Within r2SCAN+rVV10, the band of the Si-O stretch of OH bonded to Si (mixed with the bend of OH bonded to Si; motion of the slab's own bonds; 2 modes per cell) at the reacting site after the step O-H* + SiMe3(NMe2) → O-SiMe3* + HNMe2 on Si0.5Ge0.5(100), with OH on each dimer's Si and H on its Ge, on alternate sides of the row (1.2 nm² cell) (remark: not checked against measurements; one random arrangement of the alloy; the product may have lower forms) is found to have an infrared intensity I⊥ (per cell, field perpendicular to the surface plane) of 110 km/mol.
trisilylamine adsorbed on a free monolayer of WS2 (molecularly adsorbed at 0.72 per nm²) was studied in r2SCAN+rVV10, where its E_def,surf equals 0.00 eV, its deformation energy of the adsorbate equals 0.05 eV, its interaction energy of the deformed adsorbate and surface equals -0.50 eV and its nonlocal dispersion contribution to the adsorption energy equals -0.38 eV.